First-principles data

Crystal, Space group, Functional, Result
CsAu(IO3)4, No. 5, DFT (r2SCAN), E_form -0.45 eV per atom
ScAl2BO2, P-3m1, DFT (r2SCAN), calculated smallest valence-to-conduction band separation at the same k-point 0.60 eV